Compound & Method & Total-energy difference E − E_P6222 [meV atom⁻¹] \\
\hline
rutile (TiO₂) & GGA-PBEsol & -106.2 \\